When ordered Sn0.5Ge0.3Si0.2 (R3m, No. 160) is calculated with PET-OMat-S (machine-learned potential), the shear modulus (Hill average) is 25.90 GPa, the Young's modulus (Hill average) is 65.41 GPa, the elastic constant C11 is 81.96 GPa, the elastic constant C12 is 28.59 GPa, the elastic constant C13 is 24.70 GPa and the elastic constant C33 is 94.31 GPa.